DFT-r2SCAN predicts that WAlSe₂S₂ (Cmmm, no. 65) has an avg. distance from Se to its 3 NNs of 2.580 Å.

r²SCAN+rVV10 gives HfTiSe4 (C2/c) an avg. distance from Se to its 3 NNs of 2.612 Å.

r²SCAN+D3(BJ) gives ordered SbN₂Se₁.₅S₀.₅ (Cm, no. 8) an avg. distance from Se to its 3 NNs of 2.759 Å and an avg. distance from S to its 3 NNs of 2.650 Å.

DFT-HSE06 gives PbZn₃TeSe₃ (Pm, no. 6) an avg. distance from Se to its 3 NNs of 2.540 Å.

DFT-PBEsol predicts that ordered BaYAgSTe₀.₅Se₁.₅ (Cm, no. 8) has an avg. distance from Se to its 3 NNs of 2.791 Å and an avg. distance from Te to its 3 NNs of 2.956 Å.

r²SCAN+D3(BJ) gives ordered Mo₀.₅W₀.₅Se₁.₇₅S₀.₂₅ (Cm, no. 8) an avg. distance from Se to its 3 NNs of 2.526 Å and an avg. distance from S to its 3 NNs of 2.409 Å.

r²SCAN+rVV10 predicts that Sn₂Se₂S (Pm, no. 6) has an avg. distance from Se to its 3 NNs of 2.764 Å and an avg. distance from S to its 3 NNs of 2.729 Å.

r²SCAN+rVV10 gives ordered WNbS₂Te₀.₅Se₁.₅ (Pm, no. 6) an avg. distance from Se to its 3 NNs of 2.561 Å and an avg. distance from Te to its 3 NNs of 2.799 Å.

rVV10 predicts that ordered Sn₂Se₁.₅S₁.₅ (P2/m, no. 10) has an avg. distance from Se to its 3 NNs of 2.846 Å and an avg. distance from S to its 3 NNs of 2.766 Å.

DFT-HSE06 gives Rb₂YScSe₂S₂ (P2/m, no. 10) an avg. distance from Se to its 3 NNs of 2.784 Å and an avg. distance from S to its 3 NNs of 2.730 Å.

DFT-r2SCAN gives ZnGa2SeSTe2 (P1) an avg. distance from Se to its 3 NNs of 2.451 Å.

r²SCAN+D3(BJ) predicts that ordered WSe₀.₅STe₀.₅ (P1, no. 1) has an avg. distance from Se to its 3 NNs of 2.533 Å.

DFT-r2SCAN gives scandium(III) selenide (P2₁/m, no. 11) an avg. distance from Se to its 3 NNs of 2.681 Å.

r²SCAN+rVV10 gives HfSnPtSe₅S (P1, no. 1) an avg. distance from Se to its 3 NNs of 2.643 Å.